Calculated properties

At the RPBE//r2SCAN+rVV10 level, the ligand transfer F* + Zn(CH3)2 → CH3* + ZnF(CH3), which hands CH3 to a top In atom (originally bonded to 6 F) on InF<sub>3</sub>(01-12) surface (1.17 nm² cell) (remark: not checked against measurements) shows a reactant adsorption energy before reaction (negative means binding) of 0.71 eV, a ΔE<sub>rxn</sub> (separated reactants → adsorbed products, before desorption) of -0.31 eV and an overall reaction energy for the lowest-energy surface structure found, separated reactants to separated products of 0.29 eV.
According to r2SCAN with HSE06 band edges, Ag incorporated on the Zr sublattice in HfZrO<sub>4</sub> (P-1) (an ordered alloy) has a zero-phonon line for hole capture in charge state -3 of 3.02 eV, a Franck–Condon relaxation energy on hole trapping by the -3 charge state of 0.94 eV, an average phonon energy for hole capture in charge state -3 of 55 meV, a classical activation energy for non-radiative capture of a hole by the defect with charge -3 of 1.14 eV and a 300 K emission peak width (FWHM) for capture of a VBM hole by the -3 charge state of 0.60 eV.
At the DD-PBE0 on HSE06 geometries level, Au on Ti's site in tetragonal SrTiO3 (I4/mcm) (charge 0, spin 1/2, about C1 symmetry, nucleus: Au with 6 O at 1.98 to 2.15 Å, part of the defect and with the most spin) (remark: transition-metal guests' couplings missed their lab check; this charge is never the stable one; some of the distortion may be the host's own; the orbital term is left out, and may be large) shows an isotropic hyperfine parameter a for ¹⁹⁷Au of -49.3 MHz and a ¹⁹⁷Au anisotropic hyperfine coupling b (A<sub>∥</sub> = a + 2b) of 19.5 MHz.
At the r2SCAN+rVV10 level, Br-substituted anatase TiO<sub>2</sub>(001), with 3.1 O/nm² of the initially bare surface replaced by 2 Br per O (1.28 nm² cell) (remark: a rebuilt layer, which a real surface needn't reach; the starting surface has a lower form) shows a number of broken back bonds per cell of 4.
According to a mean-field microkinetic model on rev-vdW-DF2 (worse than guessing on published processes), thermal ALD of CuAl on Al/Cu-terminated η2-CuAl(001) (axes b < c < a) from Cu(hfac)(vtms), then Al(CH3)3, then H2 (doses: 10 Pa for 2 s then 100 Pa for 10 s then 100 Pa for 10 s, with 5 s purges, hfac: hexafluoroacetylacetonate, vtms: vinyltrimethylsilane, SiC5H12) (remark: this model missed its lab check; the precursor already loosens a ligand as it lands; the model has no sink for the precursor's carbon, so any that stays limits growth; saturation is unsure, as dense layers rebuild the surface; the cycles deposit an excess of the co-reactant's metal, with solid Al2O3 favoured; the co-reactant alone keeps depositing its own metal) has a net Al deposition per ALD cycle at 400 °C of 3.6 atoms/nm² and a net Cu deposition per ALD cycle at 400 °C of 0.014 atoms/nm².
At the harmonic transition-state theory on r2SCAN+rVV10//rev-vdW-DF2 level, the reaction Ni(CH2CHCH2)(Cp)* → Ni(CH2CHCH)(Cp)* + H* on Ni/Si-terminated NiSi(111) precovered with 4.3 I per nm² (1.16 nm² cell) (remark: the same calculation in rev-vdW-DF2 missed its lab check on clean surfaces' barriers; the layer rearranges into a higher form than its reference, and a lower one may exist; may be too fast, as any rise to the separated fragments isn't counted) shows a 200 °C forward rate constant, log10(k/s⁻¹) of 3.5, a 300 °C forward rate constant, log10(k/s⁻¹) of 5.3 and a 400 °C forward rate constant, log10(k/s⁻¹) of 6.6.
According to HSE, hydrogen interstitial near the heterointerface of an amorphous ZrO<sub>2</sub> film on amorphous Al<sub>2</sub>O<sub>3</sub> (4.7 Å into the amorphous Al2O3 from interface 2, bonded to 1 O at charge +1, bonded to 2 Al at charge -1) (remark: one site in one model; its depth differs with its charge; this method missed its lab check) has a spacing of the (q/q−1) and (q+1/q) charge transition levels, U_eff = ε(q/q−1) − ε(q+1/q), at q = 0 of -3.29 eV.
At the DD-PBE0 on HSE06 geometries level, Ag on Zr's site in monoclinic ZrO2 (P21/c) (charge 0, spin 1/2, about C1 symmetry, nucleus: Zr with 7 O at 2.05 to 2.29 Å, 2.12 Å from the atom with the most spin) (remark: a lower, rearranged state exists; the isotropic part lacks core polarization) shows an axial hyperfine parameter b of ⁹¹Zr (defined by A∥ = a + 2b) of 0.60 MHz.
At the r²SCAN level, substitutional Ta on the Ti site at the coherent C54 TiSi<sub>2</sub>(001)/O-terminated α-quartz SiO<sub>2</sub>(0001) interface (one solute atom per 0.59 nm², matched at 1:1 surface cells, rotated by 0.1°, SiO2 strained by -2.9% and -3.4%, with a the shortest axis and c the longest) (remark: not checked against measurements; an idealized interface, with no sites tried inside the SiO2) shows a minimum segregation energy over all sites, relative to a substitutional site in bulk TiSi<sub>2</sub> (negative if bound) of 0.13 eV.
According to PBEsol ΔSCF on HSE06 geometries, a Si atom (bonded to 3 O at 1.61 to 1.67 Å and 1 Si at 2.37 Å; 1.1 Å from the defect's centre; 2.1 Å into the amorphous SiO2 from the interface) at an O vacancy (charge -2; 2.0 Å into the amorphous SiO2 from the interface) in a stack of SiO<sub>2</sub> layer on the 4H-SiC(11-20) surface (remark: atoms' shifts narrowly missed their lab check; one small model of the interface; its carriers may lie in a trap of the stack's own; the defect has rebonded away from its first site; the frozen core made Si's shifts 12% too large in test molecules; not converged with the cell's size) has a change in the same atom's Si 2p binding energy on introducing the defect of -2.56 eV and a Si 2p binding-energy shift excluding final-state screening, vs. the same atom with no defect of -2.25 eV.
At the harmonic transition-state theory on RPBE//rev-vdW-DF2 level, the dissociation of adsorbed CH<sub>3</sub>OH into adsorbed CH<sub>3</sub>O and H on CO-precovered Rh(211) (9.4 CO per nm²) (1.07 nm² cell) (remark: the layer rearranges into a higher form than its reference, and a lower one may exist; any barrier to entering the layer is left out) shows a log₁₀ of the reaction probability per gas-surface collision at 300 °C, without blocking by the layer of -16.6.
According to GGA-PBEsol, Cl substituting for Pd in an off-center position in PdSi (Pnma) (remark: not checked against measurements; a lower pair with a displaced host atom isn't counted; only metastable, as the same atoms are lower as a pair) has a formation energy above that of the most favorable Cl site, at the Pd-rich extreme where the formation energy of a native defect falls to zero of 2.50 eV and a formation energy relative to the most stable Cl site, at the midpoint of the chemical potential range of 0.90 eV.
According to optB86b-vdW, a bilayer of GaSe-type Ga2SeTe (Se-Ga-Ga-Te from the bottom) on ZrSe2 in AbC BccB stacking (sites lettered from the bottom, anions in capitals, strained to a common lattice) (remark: not checked against measurements; rough, as the gap is nearly or fully closed) has a VBM relative to the vacuum level above of -4.901 eV and an E<sub>C</sub> − E<sub>vac</sub>,top of -4.860 eV.
At the ωB97M-V//r2SCAN+rVV10 level, the reaction H2O → OH* + H* (dissociative adsorption) on adsorbate-free GaN(10-10) (0.99 nm² cell) (remark: not checked against measurements) shows an E<sub>rxn</sub> (product vs. separated reactants) of -2.14 eV and an E(product, best site found) − E(separated reactants) of -2.50 eV.
According to DD-PBE0 on HSE06 geometries, Ag on C's site in C (Fd-3m) (charge +2, spin 1/2, about C3v symmetry, nucleus: C with 4 C at 1.52 to 1.54 Å, 5.45 Å from the atom with the most spin, mean of 3 alike) has an isotropic HFCC for ¹³C of 5.61 MHz, an anisotropic ¹³C HFC A<sub>aniso</sub> (A∥ = A<sub>iso</sub> + 2A_aniso) of 1.00 MHz and a Voronoi atomic spin population ρ of 0.007 electrons.
At the DD-RSH-CAM level, interstitial O in luzonite Ga3AlAs4 (P-43m) (an ordered alloy) shows a d<sub>min</sub>(O–Al), q = 0 of 1.68 angstrom and a d<sub>min</sub>(O–Al), q = -2 of 1.83 angstrom.